First-principles data

Calculations on RbMgCl3 (rubidium magnesium chloride) (Pm-3m) (+1% equibiaxial strain in (110)) with PBEsol+D3 (remark: without LO-TO splitting) yield a highest-frequency Γ mode without LO–TO splitting of 289 cm-1.

Calculations on Ba5In (P4/mmm) (+2.4% biaxial strain in the (100) plane) with MACE-MPA-0 (machine-learned potential) (remark: without LO-TO splitting) yield a highest-frequency Γ mode without LO–TO splitting of 82 cm-1.